Calculated properties

Crystal & System & Theory & Remark & Average bond length d$_{av}$ of Ce [Å] & ECN of Ce & Average bond length d$_{av}$ of Ti [Å] & ECN of Ti \\
\hline
brookite-type TiO$_{2}$ in which cerium replaces 2 of the titanium atoms in 8 formula units & one quasi-random cell, stress-free, space group Pc & r2SCAN+rVV10 & not checked against measurements; the brookite cell's phonons weren't tested & 2.219 & 5.9 & 1.933 & 5.3 \\